Calculated properties

[HSE06 hybrid DFT] AgPt2Te3 (space group No. 164), neutral tellurium monovacancy, 36 atoms/cell (remark: doubtful: the average over energy may be far from the value at the Fermi level itself, and can even change the other way): DOS near EF (about ±0.4 eV) = 0.164 states/eV per atom